First-principles data

Within r2SCAN+rVV10, the (201) surface of orthorhombic BiSbSe₃ is found to have a surface energy γ of 0.3 J/m².

CaSr₃N₂I₂ (Cm) was studied in HSE06, where its total magnetic moment per atom equals 0.0 μB/atom.